DFT results

Au₃In₄Bi₃ in P3m1, trigonal
functional: HSE06
calculated band gap: 0.00 eV

W2ZrMoS8 in Pmm2
functional: rev-vdW-DF2
DOS near EF (about ±0.4 eV): 0.294 states/eV per atom

ordered K₀.₂₅Na₀.₇₅H in Pm-3m, cubic
functional: CHGNet 0.3.0 (machine-learned potential)
K0: 27 GPa

ordered In₀.₅Ga₀.₁₂₅Al₀.₃₇₅N in Pm, monoclinic, scandium-on-indium substitution (Sc_In) (site 2 of 4), 1-in-8 replacement
functional: HSE06
ΔE_sub: -3.71 eV

FeSbSe in P2₁/c, monoclinic
functional: PBEsol
heat of formation: -0.38 eV per atom

Pb₅SnSe₄S₂ in P2/m, monoclinic
functional: HSE06
mean bond length at the S site for 6-fold coordination: 3.010 Å
mean bond length at the Se site for 6-fold coordination: 3.055 Å

H₂Pb₃O₃I₂ in P-1, triclinic, neutral iodine vacancy (V_I) (1-fold site), pure-element reservoirs, 40-atom supercell
functional: LDA
remark: doubtful: it includes the strain energy of another functional's geometry
defect formation energy: 3.28 eV

TiSnPtS₆ in R3, rhombohedral, 2D slab, number of layers: 4
functional: LDA
CBM effective mass: 0.91 mₑ

In₂AlPAs₂ in P3m1, trigonal, neutral indium-on-arsenic antisite defect (In_As) (site 2 of 4), pure-element reservoirs, 48-atom supercell
functional: r2SCAN
remark: doubtful
defect formation energy: 2.93 eV

V3Mo3Al in P-1, (100) surface, 10.2 Å film
functional: PBEsol
work function φ: 4.34 eV

ordered Rb₀.₅K₀.₅Cl(110) surface in Fm-3m, cubic, 10.8 Å slab
functional: r2SCAN
calculated min. direct gap: 5.054 eV

Na₂H₂Ni₃P₂O₁₀ in P-1, triclinic
functional: PBEsol+DMFT
max. long-lived d moment (PM state): 1.876 μ_B
largest instantaneous d-electron local moment: 1.909 μ_B

LaPdGaAl in R3m, rhombohedral, germanium-on-gallium substitution (Ge_Ga), 1-in-8 replacement
functional: r2SCAN
DOS near EF (about ±0.4 eV): 0.596 states/eV per atom

Cs₂GeSe₃ in C2/m, monoclinic, iodine-on-selenium substitution (I_Se) (site 1 of 3), 1-in-18 replacement
functional: AM05
total spin moment ms of the cell: 1 μ_B
max. atomic spin moment ms: 0.125 μ_B

Ca₄Pd₂N in I4/mmm, tetragonal, neutral nitrogen vacancy (V_N), 35-site supercell
functional: r2SCAN
average outward displacement of the defect's nearest neighbors: 0.166 Å
maximum host-atom displacement: 0.385 Å

eta-Ti₃Cu₃O, sulfur-on-oxygen substitution (S_O), 1-in-4 replacement
functional: r2SCAN+rVV10
ΔE_sub: 3.41 eV

rock-salt CaSe in Fm-3m
functional: MS2
atomic volume: 26.2 Å³/atom

TlSe-type In₀.₅Ga₀.₅Te in I4/mcm, tetragonal, iron-on-gallium substitution (Fe_Ga), 1-in-8 replacement
functional: B3PW91
calculated largest Eg near the Fermi energy: 0.687 eV
calculated gap between the highest occupied and lowest unoccupied levels: 0.687 eV
max. atomic spin moment ms: 3.486 μ_B

AuAgSb in F-43m, (110) surface, 18.2 Å film
functional: PBEsol
DOS near EF (about ±0.2 eV): 0.378 states/eV per atom

Cd₃O₂Cl₂(001) surface in P2₁/c, monoclinic, 6.0 Å slab
functional: LDA
calculated min. direct gap: 1.613 eV

SrGe₂As₂ in R-3m, rhombohedral, 2D slab, number of layers: 3
functional: LDA
cleavage energy: 0.94 J/m²

CdZn3S2Te2 in Cm
functional: PBE0
calculated largest Eg near the Fermi energy: 1.590 eV
calculated gap between the highest occupied and lowest unoccupied levels: 1.590 eV

Cs₃RhF₆ in R-3, rhombohedral
functional: HSE06
calculated largest Eg near the Fermi energy: 4.728 eV
calculated gap between the highest occupied and lowest unoccupied levels: 4.728 eV

PbCdSn₂Te₄ in P2/m, monoclinic, neutral lead vacancy (V_Pb), 32-site supercell
functional: r2SCAN
average outward displacement of the defect's nearest neighbors: -0.013 Å
maximum host-atom displacement: 0.172 Å

MoPdRh₇ in Imm2, orthorhombic
functional: PBEsol
heat of formation: -0.12 eV per atom

NbSiSe in P4/nmm, sheet, 3 layers
functional: HSE06+D3(BJ)
DOS near EF (about ±0.2 eV): 0.312 states/eV per atom

SrRhSn in P4/nmm
functional: PBEsol+DMFT
max. long-lived d moment (PM state): 0.099 μ_B
largest instantaneous d-electron local moment: 1.125 μ_B
mass enhancement m*/m: 1.083

Ca₆ZnGa in I4/mmm, tetragonal
functional: optB88-vdW
DOS near EF (about ±0.4 eV): 0.857 states/eV per atom

ScTaFe₄ in F-43m, cubic, neutral iron-on-scandium antisite defect (Fe_Sc), pure-element reservoirs, 24-atom supercell
functional: r2SCAN+rVV10
defect formation energy: 0.69 eV

Y₄NbN₅(100) surface in I4, tetragonal, 11.2 Å slab
functional: HSE12s+SOC
calculated band gap: 0.00 eV

RuAl2 in I4/mmm, Ta substituting for Ru, 1 in 9
functional: AM05
total spin moment ms of the cell: 0.940 μ_B
max. atomic spin moment ms: 0.274 μ_B

yttrium sesquiselenide(010) surface in C2/c, monoclinic, 12.0 Å slab
functional: WC
VBM depth below vacuum: 5.50 eV